DFT results

DFT-PBEsol gives Ta$_5$SiC$_4$ (space group P6$_3$/mmc, no. 194) a formation energy of -0.64 eV atom⁻¹. r2SCAN+DMFT at 600 K predicts that cubic perovskite strontium cobaltate (space group Pm$\bar{3}$m, no. 221) (double counting: following, bands: r2scan, kelvin: 600) has a relative DMFT spectral weight of the magnetic ions at the poorer gap edge (taken as 0 for no gap or a gap set by a wide band) of 0.00 %. DFT (r2SCAN) predicts that YHf$_3$N$_3$ (space group P2/m, no. 10) has a total magnetic moment per atom of 0.00 μ_B/atom. hybrid DFT (HSE06) gives SrBeI$_4$ (space group I4$_1$/a, no. 88) a computed lowest direct bandgap of 4.23 eV. DFT (r2SCAN) predicts that BaLaGe$_3$ (space group I$\bar{4}$2d, no. 122) has a compression modulus of 50 GPa. hybrid DFT (HSE06) gives HgAuBr3 (space group Cm) a computed energy band gap of 2.59 eV. r2SCAN+U predicts that CoMnBO$_5$ (space group P$\bar{1}$, no. 2) has a formation energy of -1.80 eV atom⁻¹. DFT (r2SCAN) predicts that MnFeCo (space group P$\bar{3}$m1, no. 164) has a cell volume per atom of 12.1 Å3/atom. r2SCAN+rVV10 predicts that Sc$_3$Ni$_5$Cu$_7$Cd$_3$ (space group P3m1, no. 156) has a total magnetic moment per atom of 0.00 μ_B/atom. r2SCAN+U predicts that Cs$_{23}$Ti$_{12}$O$_{35}$ (space group Cm, no. 8) (remark: the magnetic order is undecided) has a total magnetic moment per atom of 0.01 μ_B/atom. PET-OMat, harmonic, on a structure that the potential relaxed and DFT didn't gives Sr$_3$IrO$_5$ (space group C2/c, no. 15) a minimum optical mode frequency at Γ from a machine-learning force field (MLFF, imaginary modes negative) of 56 1/cm, a highest Γ-point phonon frequency without LO-TO splitting (machine-learning potential) of 613 1/cm, a lowest cell-doubling zone-boundary phonon frequency (MLIP, imaginary modes shown as negative) of 30 1/cm, a most negative phonon frequency (MLIP, 0 if no imaginary modes) of 0 1/cm, a highest phonon frequency from a machine-learned interatomic potential of 613 1/cm and an average vibrational frequency calculated with a machine-learned force field of 259 1/cm. r2SCAN+U gives Cu7PdO6 (space group C2/m) a formation energy of -0.68 eV atom⁻¹. DFT (r2SCAN) gives Sr5GeAs2 (space group P21/c) a formation energy of -1.05 eV atom⁻¹. DFT (r2SCAN) gives Cu12Fe17RuO40 (space group C2/m) a compression modulus of 173 GPa. a learned potential, on a structure that the potential relaxed and DFT didn't gives Sc$_2$WTe$_5$ (space group Pnma, no. 62) a volume of the MLFF-optimized structure without DFT optimization of 24.93 Å3/atom, a ΔE$_f$ with both energy and relaxation from an ML potential instead of DFT of -0.667 eV atom⁻¹ and a MLIP energy above competing phases (MLIP-relaxed structure, no DFT relaxation) of 271 meV per atom. r2SCAN+rVV10 predicts that GeSb$_2$S$_7$ (space group P$\bar{1}$, no. 2) has a cell volume per atom of 25.7 Å3/atom. DFT (r2SCAN) gives RbK₅Si₆B₁₈ (space group Cm) a density ρ of 2.73 g/cm^3, an energy above the convex hull of competing phases of 32 meV per atom and a cohesive energy E$_c$ of 4.90 eV atom⁻¹. DFT (r2SCAN) predicts that InSi$_3$N$_5$ (space group P2$_1$, no. 4) has a density ρ of 4.30 g/cm^3, an energy above the convex hull of competing phases of 149 meV per atom and a cohesive energy E$_c$ of 5.35 eV atom⁻¹. DFT (r2SCAN) predicts that CaCoNi2 (space group R-3m) has a formation energy of -0.02 eV atom⁻¹. r2SCAN+rVV10 predicts that Ge$_2$Se$_5$ (space group C222$_1$, no. 20) has a computed energy band gap of 1.62 eV. DFT (r2SCAN) gives Mg$_3$Fe$_4$Pd$_6$ZnAl$_6$ (space group P4/mmm, no. 123) a total magnetic moment per atom of 0.00 μ_B/atom. r2SCAN+rVV10 predicts that InMoO$_4$(O$_2$) (space group Imm2, no. 44) has a density ρ of 4.55 g/cm^3, an energy above the convex hull of competing phases of 151 meV per atom and a cohesive energy E$_c$ of 4.72 eV atom⁻¹. hybrid DFT (HSE06) gives CuAlN (space group I$\bar{4}$2d, no. 122) a computed energy band gap of 0.00 eV. diffusion Monte Carlo on cohesion (with LDA's fixed nodes) gives Sr3PbSe4 (space group Pm-3m) an atomisation energy per atom calculated with diffusion QMC of 4.24 eV atom⁻¹.